DFT results

With optB86b-vdW on r²SCAN geometries, we obtain for vacancy-mediated La diffusion in cubic W (Pm-3n) (on the W sublattice, in a pair with one W vacancy) (remark: not checked against measurements) a migration energy along [010] of 5.22 eV, an upper limit on the migration energy for diffusion in all three dimensions of 5.73 eV, an E<sub>saddle</sub>,max (solute hops) − E<sub>min</sub> (solute–vacancy pair) of 5.22 eV and a vacancy–solute binding energy, positive for attraction of 3.78 eV. With r2SCAN meta-GGA, we obtain for diffusion of the pair of substitutional Zr and a vacancy on Al sites along the Σ3 (112)[1-10] symmetric tilt grain boundary in CsCl-type IrAl (remark: not checked against measurements) a migration barrier along [1-10] of 3.32 eV, a migration barrier along [11-1] of 4.10 eV, a lowest-direction migration energy relative to bulk of -0.02 eV and a migration barrier in the easiest direction minus the bulk's, plus the segregation energy of -0.88 eV. Calculations on vacancy-mediated Hf diffusion in cubic Al<sub>3</sub>Sc (Pm-3m) (starting from an Hf_Al–V_Al pair, whose minimum-energy arrangement puts Hf on the Sc sublattice) with RPBE on r²SCAN geometries (remark: not checked against measurements; an upper bound; activation energies built on it missed their lab check) yield a 3D migration barrier of 1.26 eV and an E<sub>saddle</sub>,max (solute hops) − E<sub>min</sub> (solute–vacancy pair) of 0.84 eV. With PBEsol on r²SCAN geometries, we obtain for Os<sub>i</sub> diffusion in cubic TaC (Fm-3m) (remark: not checked against measurements) a 3D migration barrier of 1.25 eV and a solution energy at the highest saddle point, relative to bulk Os of 11.59 eV.